DFT results

Compound & Symmetry & System & Functional & Result \\
\hline
In3SbTe2 & P-3m1 & Se substituting for Te, 1 in 8 & r²SCAN+D4+SOC & electronic DOS in a window of about ±0.4 eV centered on the Fermi energy 0.311 states/eV per atom \\
orthorhombic In$_3$N$_2$P & Cmc2$_1$ & - & optB88-vdW & electronic DOS in a window of about ±0.4 eV centered on the Fermi energy 0.058 states/eV per atom \\
tetragonal ZnPd$_4$Ti$_4$ & I4/mmm & neutral palladium monovacancy, 27 atoms/cell & r²SCAN & electronic DOS in a window of about ±0.4 eV centered on the Fermi energy 0.883 states/eV per atom \\
orthorhombic SnInAuZr & Pmmm & neutral gold monovacancy, 32 atoms/cell & r²SCAN & electronic DOS in a window of about ±0.4 eV centered on the Fermi energy 0.394 states/eV per atom \\
tetragonal In$_5$PdCa & P4/mmm & tin at the indium position (11-fold site), sublattice concentration 1/20 & vdW-DF3-opt2 & electronic DOS in a window of about ±0.4 eV centered on the Fermi energy 0.399 states/eV per atom \\
tetragonal Cu$_4$Mg$_2$Ca & I4/mmm & neutral copper monovacancy, 28 atoms/cell & r²SCAN+D3(BJ)-ATM & electronic DOS in a window of about ±0.4 eV centered on the Fermi energy 0.368 states/eV per atom \\
tetragonal WHf$_2$Si$_2$ & P4/mbm & - & r²SCAN & electronic DOS in a window of about ±0.4 eV centered on the Fermi energy 0.309 states/eV per atom; shear modulus (VRH average) 125.7 GPa; Young's modulus E in the Hill approximation 309.3 GPa; elastic constant C$_{11}$ 356.4 GPa; elastic constant C$_{12}$ 136.8 GPa; elastic constant C$_{13}$ 118.5 GPa \\
trigonal TlPdY & P31m & indium at the thallium position, sublattice concentration 1/9 & HSE & electronic DOS in a window of about ±0.4 eV centered on the Fermi energy 0.496 states/eV per atom \\